We ran r2SCAN+rVV10 on the (110) surface of AgInTe2 in I-42d (ending in AgInTe2 over AgInTe2) and found that its computed surface gap is 0.56 eV.
When a (110)-oriented ordered Hg0.125Cd0.875Te surface in F-43m (top layer half a plane of Cd4Te4, then HgCd3Te4) is calculated with r2SCAN+rVV10, the computed surface gap is 0.86 eV.
We ran r²SCAN on the (001) surface of BaNb2O6 in Pmma (ending in 2 O over Nb2O2) and found that its computed surface gap is 1.80 eV.
When a (001)-oriented Li4UO5 surface in I4/m (top layer Li4UO5, then Li4UO5) is calculated with r²SCAN, the computed surface gap is 2.22 eV.
When a (010)-oriented SrSiN2 surface in P2_1/c (top layer Sr, then N) is calculated with r²SCAN, the computed surface gap is 2.57 eV.
When the (10-10) surface of BiRuSbO6 in P-31c (ending in half a plane of Bi2O4 over RuSb) is calculated with r²SCAN, the computed surface gap is 0.00 eV.
When the (001) surface of LaTmO3 in Pnma (ending in 2 O over O) is calculated with r²SCAN (remark: 4f levels left out), the computed surface gap is 3.80 eV.
When a (100) slab of stephanite (Ag5SbS4) (top layer S, then 2 Ag) is calculated with r²SCAN, the computed surface gap is 1.01 eV.
When a (100)-oriented half-Heusler DyNiBi surface (top layer half a plane of Ni, then DyBi) is calculated with r²SCAN (remark: 4f levels left out), the computed surface gap is 0.00 eV.
When the (111) surface of MnSc2O4 in Fd-3m (ending in half a plane of Sc over Mn) is calculated with r2SCAN+U, the computed surface gap is 1.27 eV.
We ran r²SCAN on a (120)-oriented Ca2PdO4 surface in Pbam (top layer half a plane of Pd, then O) and found that its computed surface gap is 0.00 eV.
We ran r²SCAN on a (001) slab of BaSeO3 (barium selenite) in P2_1/m (top layer O, then Se) and found that its computed surface gap is 4.36 eV.
We ran r²SCAN on the (001) surface of diopside (CaMgSi2O6) in C2/c (ending in half a plane of O over O) and found that its computed surface gap is 4.57 eV.
When a (101)-oriented AgZn2AlSe4 surface in I-42m (top layer half a plane of Ag, then Se) is calculated with r²SCAN, the computed surface gap is 1.56 eV.
We ran r²SCAN on the (120) surface of SrCu3O4 in Cmmm (ending in SrCu3O4 over SrCu3O4) and found that its computed surface gap is 0.35 eV.
When a (10-14)-oriented trigonal antimony(III) iodide surface (top layer half a plane of I, then SbI2) is calculated with r2SCAN+rVV10, the computed surface gap is 2.25 eV.
When a (100)-oriented Ca2PO3N surface in Pnma (top layer O, then Ca) is calculated with r²SCAN, the computed surface gap is 2.67 eV.
When a (100)-oriented n = 2 Ruddlesden–Popper Ba3Hf2S7 surface (top layer Ba3Hf2S7, then Ba3Hf2S7) is calculated with r2SCAN+rVV10, the computed surface gap is 0.47 eV.
We ran r2SCAN+rVV10 on a (201) slab of TlF (thallium monofluoride) in Pbcm (top layer Tl, then F) and found that its computed surface gap is 3.11 eV.
When a (110) slab of BaPO3F (barium monofluorophosphate) in P2_1/c (top layer F, then O and O) is calculated with r²SCAN, the computed surface gap is 5.52 eV.
When the (001) surface of RuPSe in P21/c (ending in P over Se) is calculated with r²SCAN, the computed surface gap is 0.00 eV.
We ran r2SCAN+U on a (100)-oriented rutile-type cobaltous fluoride surface (top layer F, then Co) and found that its computed surface gap is 3.83 eV.
When the (001) surface of orthorhombic LaInO3 in Pnma (ending in O over 2 O and La) is calculated with r²SCAN, the computed surface gap is 2.55 eV.
We ran r2SCAN+U on a (101)-oriented ZnVO3 surface in Cmcm (top layer ZnVO3, then ZnVO3) and found that its computed surface gap is 1.77 eV.
We ran r2SCAN+U on the (110) surface of Mg2V3O8 in C2/m (ending in O over O and MgV) and found that its computed surface gap is 0.51 eV.
When a (10-10)-oriented hexagonal antiperovskite Ba3BiN surface (top layer Bi, then Ba) is calculated with r2SCAN+rVV10, the computed surface gap is 0.88 eV.
When the (001) surface of SeS in Fddd (ending in Se over 2 S) is calculated with r2SCAN+rVV10, the computed surface gap is 1.30 eV.
When a (010)-oriented Y5GaS9 surface in P-1 (top layer half a plane of S, then S) is calculated with r2SCAN+rVV10, the computed surface gap is 1.76 eV.
When the (10-10) surface of wurtzite InAs in P63mc (ending in InAs over InAs) is calculated with r2SCAN+rVV10, the computed surface gap is 0.18 eV.
When a (100)-oriented Sr2BiV3O11 surface in P-1 (top layer O, then O) is calculated with r²SCAN, the computed surface gap is 3.05 eV.
We ran r2SCAN+rVV10 on a (0001) slab of BaO (baria) in P6_3/mmc (top layer BaO, then BaO) and found that its computed surface gap is 2.23 eV.
We ran r²SCAN on the (101) surface of Cu2BeSiSe4 in I-42m (ending in half a plane of Be over Se) and found that its computed surface gap is 1.00 eV.